Crystal; Space group; System; Functional; Remark; Ideal work of separation to form two surfaces relaxed with (1×1) periodicity [J/m²]
zirconium silicide (ZrSi₂); Cmcm, #63; decohesion between adjacent (010) planes, C49 structure, axes c < a < b, a cut that shares one atomic plane's atoms between the two sides, with Si outermost on both sides; DFT-r2SCAN; not checked against measurements; 3.55